{"formula": "Mg3La4Co2", "sg": "P2/m", "case": "neutral Mg vacancy (10-fold site), 36 atoms per supercell, pure elements as reference", "xc": "r2SCAN+SOC", "remark": "doubtful: it includes the strain energy of another functional's geometry", "ΔE_f [eV]": 1.2}
{"formula": "V2OF4", "sg": "P-1", "case": "neutral F vacancy (3-fold site), 28-atom cell, from the pure elements", "xc": "HSE06", "ΔE_f [eV]": 5.8}
{"formula": "K2Li2PbO4", "sg": "C2/m", "case": "neutral F interstitial, 27 atoms per supercell, pure elements as reference", "xc": "r2SCAN+rVV10", "ΔE_f [eV]": -0.8}
{"formula": "TaMo3S7Se", "sg": "P3m1", "case": "neutral Se-on-S antisite (site 3 of 7), 48 atoms per supercell, pure elements as reference", "xc": "optB88-vdW", "remark": "doubtful: it includes the strain energy of another functional's geometry", "ΔE_f [eV]": 0.8}
{"formula": "La6ZrO12", "sg": "R-3", "case": "neutral Zr-on-La antisite, 38 atoms per supercell, pure elements as reference", "xc": "PBEsol", "ΔE_f [eV]": -2.2}
{"formula": "YF3", "sg": "P-3c1", "case": "neutral Li interstitial, F-rich environment, 24 atoms per supercell", "xc": "SevenNet-l3i5 (machine-learned potential)", "ΔE_f [eV]": 1.0}
{"formula": "Pt2GeSi2", "sg": "P-1", "case": "neutral Si vacancy (5-fold site), 30 atoms per supercell, pure elements as reference", "xc": "r2SCAN+D3(BJ)", "remark": "doubtful: it includes the strain energy of another functional's geometry", "ΔE_f [eV]": 2.1}
{"formula": "Sc2ZrIr9", "sg": "P4/mmm", "case": "neutral N interstitial, 24 atoms per supercell, pure elements as reference", "xc": "r2SCAN", "ΔE_f [eV]": 0.9}